DFT results

## In2Ga3AlSb2As4 (space group No. 8)
r2SCAN+rVV10 results
remark: doubtful: it includes the strain energy of another functional's geometry
mixing energy relative to In2Ga3AlAs6 and In2Ga3AlSb6 in the Cm structure: 15.65 meV per atom